DFT results

When KVOS (Pmm2) (on the lattice of KVOSe) is calculated with PBEsol, the density of states N(E) averaged over approximately EF ± 0.2 eV is 0.496 states/eV per atom, the average Fermi velocity is 2.105 10⁵ m/s, the spin polarization P close to the Fermi level is 100 % and the largest single-site spin moment (m_max) is 1.800 μB.